First-principles data

According to G0W0 with spin-orbit coupling, MgZn$_{4}$Be$_{3}$Te$_{8}$ (P$\bar{4}$, no. 81) has a calculated energy gap of 3.06 eV.